Calculated properties

When amorphous Hf74La17Si9 oxynitride with 30% N is calculated with r2SCAN+rVV10 (remark: a learned potential made the glass), the isochoric specific heat capacity from harmonic phonons at 100 K is 0.122 J g⁻¹ K⁻¹, the isochoric specific heat capacity from harmonic phonons at 150 K is 0.175 J g⁻¹ K⁻¹, the isochoric specific heat capacity from harmonic phonons at 200 K is 0.217 J g⁻¹ K⁻¹, the isochoric specific heat capacity from harmonic phonons at 250 K is 0.249 J g⁻¹ K⁻¹, the isochoric specific heat capacity from harmonic phonons at 300 K is 0.273 J g⁻¹ K⁻¹ and the isochoric specific heat capacity from harmonic phonons at 400 K is 0.303 J g⁻¹ K⁻¹. When Hf0.74Si0.18Mg0.08O1.92 glass is calculated with r2SCAN+rVV10 (remark: a learned potential made the glass), the isochoric specific heat capacity from harmonic phonons at 100 K is 0.128 J g⁻¹ K⁻¹, the isochoric specific heat capacity from harmonic phonons at 150 K is 0.192 J g⁻¹ K⁻¹, the isochoric specific heat capacity from harmonic phonons at 200 K is 0.243 J g⁻¹ K⁻¹, the isochoric specific heat capacity from harmonic phonons at 250 K is 0.282 J g⁻¹ K⁻¹, the isochoric specific heat capacity from harmonic phonons at 300 K is 0.311 J g⁻¹ K⁻¹ and the isochoric specific heat capacity from harmonic phonons at 400 K is 0.351 J g⁻¹ K⁻¹. We ran r2SCAN+rVV10 on Ta0.55La0.18Nb0.16Hf0.11O2.265 glass (remark: a learned potential made the glass) and found that its isochoric specific heat capacity from harmonic phonons at 100 K is 0.139 J g⁻¹ K⁻¹, its isochoric specific heat capacity from harmonic phonons at 150 K is 0.202 J g⁻¹ K⁻¹, its isochoric specific heat capacity from harmonic phonons at 200 K is 0.250 J g⁻¹ K⁻¹, its isochoric specific heat capacity from harmonic phonons at 250 K is 0.287 J g⁻¹ K⁻¹, its isochoric specific heat capacity from harmonic phonons at 300 K is 0.314 J g⁻¹ K⁻¹ and its isochoric specific heat capacity from harmonic phonons at 400 K is 0.349 J g⁻¹ K⁻¹. We ran r2SCAN+rVV10 on As0.14Te0.86 glass (remark: a learned potential made the glass) and found that its isochoric specific heat capacity from harmonic phonons at 100 K is 0.174 J g⁻¹ K⁻¹, its isochoric specific heat capacity from harmonic phonons at 150 K is 0.191 J g⁻¹ K⁻¹, its isochoric specific heat capacity from harmonic phonons at 200 K is 0.198 J g⁻¹ K⁻¹, its isochoric specific heat capacity from harmonic phonons at 250 K is 0.201 J g⁻¹ K⁻¹, its isochoric specific heat capacity from harmonic phonons at 300 K is 0.203 J g⁻¹ K⁻¹ and its isochoric specific heat capacity from harmonic phonons at 400 K is 0.205 J g⁻¹ K⁻¹. We ran r2SCAN+rVV10 on In0.11Sn0.07Se0.82 glass (remark: a learned potential made the glass) and found that its isochoric specific heat capacity from harmonic phonons at 100 K is 0.215 J g⁻¹ K⁻¹, its isochoric specific heat capacity from harmonic phonons at 150 K is 0.250 J g⁻¹ K⁻¹, its isochoric specific heat capacity from harmonic phonons at 200 K is 0.266 J g⁻¹ K⁻¹, its isochoric specific heat capacity from harmonic phonons at 250 K is 0.274 J g⁻¹ K⁻¹, its isochoric specific heat capacity from harmonic phonons at 300 K is 0.279 J g⁻¹ K⁻¹ and its isochoric specific heat capacity from harmonic phonons at 400 K is 0.284 J g⁻¹ K⁻¹. When C-H-Si glass (32 at.% H and 9 at.% Si, balance C, mass density 2.151 g cm⁻³) is calculated with r2SCAN+rVV10 (remark: a learned potential made the glass), the isochoric specific heat capacity from harmonic phonons at 500 K is 1.41 J g⁻¹ K⁻¹ and the isochoric specific heat capacity from harmonic phonons at 600 K is 1.59 J g⁻¹ K⁻¹. When Si0.67P0.2Zr0.13O2.1 glass is calculated with r2SCAN+rVV10 (remark: a learned potential made the glass), the isochoric specific heat capacity from harmonic phonons at 500 K is 0.867 J g⁻¹ K⁻¹ and the isochoric specific heat capacity from harmonic phonons at 600 K is 0.923 J g⁻¹ K⁻¹. When Al0.3Si0.3Mg0.26P0.14O1.66 glass is calculated with r2SCAN+rVV10 (remark: a learned potential made the glass), the isochoric specific heat capacity from harmonic phonons at 500 K is 1.00 J g⁻¹ K⁻¹ and the isochoric specific heat capacity from harmonic phonons at 600 K is 1.06 J g⁻¹ K⁻¹.